{"formula": "adlayer of chd on Al/Ru-terminated RuAl(110)", "case": "1.77 nm² cell, chd: 1,3-cyclohexadiene", "xc": "r²SCAN+rVV10//rev-vdW-DF2", "remark": "not checked against measurements; the slab's lower magnetic state isn't used", "average E_ads at 0.6 adsorbates/nm², negative for exothermic adsorption [eV]": -2.30, "average E_ads at 1.1 adsorbates/nm², negative for exothermic adsorption [eV]": -2.35, "average E_ads at 1.7 adsorbates/nm², negative for exothermic adsorption [eV]": -2.34, "average E_ads at 2.3 adsorbates/nm², negative for exothermic adsorption [eV]": -2.36, "average E_ads at 3.4 adsorbates/nm², negative for exothermic adsorption [eV]": -1.73, "average E_ads at 3.9 adsorbates/nm², negative for exothermic adsorption [eV]": -1.53}